Computed values

Compound, System, Theory, Remark, Result
NH₃* → NH₂* + H* on ethylbenzene-precovered Ru(0001) (1.3 molecules/nm²), "1.59 nm² cell, PhEt: ethylbenzene", harmonic transition-state theory on r2SCAN+rVV10//rev-vdW-DF2, the same calculation in rev-vdW-DF2 missed its lab check on clean surfaces' barriers, "log10 k_f(200 °C) in s⁻¹ 0.3; log10 k_f(300 °C) in s⁻¹ 2.5; log10 k_f(400 °C) in s⁻¹ 4.1; log10 of the reverse rate coefficient in s⁻¹ per surface site at 300 °C, for unit coverages of the reacting species 0.2; log10 γ (reaction probability per gas-phase collision with the surface, no blocking by the layer, 300 °C) -4.1"
reaction Mo((CH3)3CN)2(N(CH3)2)2* → Mo(CH3C(CH2)(CH3)N)((CH3)3CN)(N(CH3)2)2* + H* on Mo(110) precovered with 1.1 (CH3)3CN per nm², 1.75 nm² cell, harmonic transition-state theory on optB88-vdW//rev-vdW-DF2, "the same calculation in rev-vdW-DF2 missed its lab check on clean surfaces' barriers; an adsorbed state may be short-lived; may be too fast, as any rise to the separated fragments isn't counted", log10 k_f(200 °C) in s⁻¹ 4.5; log10 k_f(300 °C) in s⁻¹ 6.0; log10 k_f(400 °C) in s⁻¹ 7.0
bond-breaking step that turns adsorbed CH₃NH into adsorbed CH₃N plus hydrogen adatom on Co/Si-terminated CoSi₂(110), -, harmonic transition-state theory on RPBE//rev-vdW-DF2, -, "log10 k_f(200 °C) in s⁻¹ 3.3; log10 k_f(300 °C) in s⁻¹ 5.0; log10 k_f(400 °C) in s⁻¹ 6.3; log10 of the reverse rate coefficient in s⁻¹ per surface site at 300 °C, for unit coverages of the reacting species 4.1"
elementary step (CH₃)₃CNH₂* + * → CH₃C(CH₂)(CH₃)NH₂* + H* on Ir(111), -, harmonic transition-state theory on r2SCAN+rVV10//rev-vdW-DF2, the same calculation in rev-vdW-DF2 missed its lab check on barriers, "log10 k_f(200 °C) in s⁻¹ 7.8; log10 k_f(300 °C) in s⁻¹ 8.6; log10 k_f(400 °C) in s⁻¹ 9.2; log10 of the reverse rate coefficient in s⁻¹ per surface site at 300 °C, for unit coverages of the reacting species 5.1; log10 γ at 300 °C, γ = reaction probability per gas-surface collision 0.0"